Computed values

When Be2SSe (space group I-42d) (-3% biaxial strain in the (100) plane) is calculated with TASK (remark: doubtful), the mean electron effective mass is 0.34 electron masses.